Simulation summary

## SeS₃ (space group Im-3m)
PBEsol+D3(BJ) results
remark: doubtful: the cell and its end members may not have kept one structure
energy of mixing from Se and S in the Pm-3m structure: 7.589 meV/atom